formula & symmetry & system & functional & remark & result \\
\hline
AuIrBa3 & P21/m & (100) surface plane & r2SCAN & perhaps lowered by a distortion & γ_surf 0.3 J m-2 \\
Sc2C & P-3m1 & - & r²SCAN+D4 & - & E_form -0.6 eV/atom \\
ZrSe2S & P21/m & - & r²SCAN+rVV10 & - & E_form -1.3 eV/atom \\
Li3Ag3Sn2 & R3m & - & r2SCAN & - & bulk elastic modulus 60 GPa \\
zinc blende InAs & F-43m & - & the study of doping limits (r²SCAN+rVV10, against HSE06's band edges) & - & upper limit of the Fermi level under n-type doping, measured down from the CBM -1.23 eV; p-type dopability limit above the valence band edge -0.75 eV; min(n-type doping limit below CBM, p-type doping limit above VBM) -1.23 eV \\
IrTiCa2O6 & P21/c & - & r2SCAN & - & D_calc 6.12 g/cc; E_compound − E_competing phases 23 meV per atom; E_coh 5.95 eV/atom; total density of states (TDOS) at EF 0.39 per eV per atom \\
V3HfO9 & P21/c & - & r²SCAN+U & - & calculated band gap 2.0 eV \\
InCu2Zr2 & P42/mnm & - & r2SCAN & - & elongation of the crystal's equilibrium form 1; flatness of the equilibrium crystal habit 1.005; percentage area of the main crystallographic form in the equilibrium habit 34 %; average surface energy γ_avg of the Wulff particle 1.80 J m-2; energy of formation for a particle 5 nanometres in size -0.097 eV/atom; sphericity (Wulff construction) 0.97 \\
Pt5AgAs & P4/mmm & (001) surface & the study of adsorption in the RPA (on RPBE's orbitals and structures) & - & ΔE_RPA (top − best non-top site) for H adsorption 0.15 eV \\
brookite TiO2 & Pbca & Cr on Ti's site & r²SCAN, against HSE06's band edges & - & defect donor level below the conduction band edge 2.27 eV; acceptor ionization energy ΔEA from the valence band edge 1.89 eV; min(ET − EV, EC − ET) for the deepest defect level 1.89 eV \\
Zr5BN4 & I4/m & - & r2SCAN & - & elastic shear modulus 164 GPa; Young's modulus (Y) 401 GPa \\
gamma-Ca2SiO4 & Pnma & - & r2SCAN & - & ε_STH − ε_VBM 2.14 eV; hole self-trapping energy 0.748 eV \\
Hg5AgPd6 & P2/m & - & r2SCAN & - & E_form -0.2 eV/atom \\
BiInO3 & Pna21 & - & HSE06 & - & calculated band gap 4.2 eV \\
ordered AgGa0.5Al0.5Se2 & I-4 & - & the study of doping limits (r²SCAN+rVV10, against HSE06's band edges) & - & upper limit of the Fermi level under n-type doping, measured down from the CBM 0.67 eV; p-type dopability limit above the valence band edge -0.16 eV \\
SnHgCu2Te3S & Cm & - & HSE06 & - & calculated smallest valence-to-conduction band separation at the same k-point 0.44 eV \\
Cd2Si2SbP3 & C2 & - & r²SCAN+rVV10 & - & D_calc 4.47 g/cc; E_compound − E_competing phases 55 meV per atom; E_coh 3.38 eV/atom \\
Zr3N & R-3c & O_i defect & r2SCAN & - & single-atom oxygen binding energy in the host 5.62 eV; change in cell volume induced by one extra oxygen atom -0.6 Å³; change in total magnetization of the cell upon insertion of one O atom 0.00 Bohr magnetons \\
Nb2C & P-3m1 & (0001) surface plane, sites: 1 & RPA, on RPBE's structures & - & adsorption energy of OH in the random phase approximation -2.15 eV \\
SnAc2Te & I41/amd & - & r²SCAN+rVV10 & - & bulk elastic modulus 48 GPa \\
AlZn2LiSe4 & I-42m & (102) surface plane & r2SCAN & on (102), next to Se and Zn & r2SCAN E_act for surface dissociation of H2 (gas-phase initial state) 0.819 eV; dissociation barrier of adsorbed H2 (r2SCAN) 0.91 eV; r2SCAN transition-state energy for H2 dissociation 0.82 eV; dissociative chemisorption energy of H2 with fragments on neighbouring sites at the r²SCAN level 0.65 eV \\
Nb3GaO9 & Pmc21 & (110) surface plane & r2SCAN & - & γ_surf 0.9 J m-2 \\
HgCu2SiTe2Se2 & C2 & - & r²SCAN+rVV10, with faces that a learned potential relaxed and DFT didn't & - & 5 nm particle formation energy from slabs optimized with a machine learning potential rather than DFT -0.127 eV/atom \\
Bi2Ca2Se5 & P-3m1 & - & HSE06+D3 & - & E_form -1.3 eV/atom \\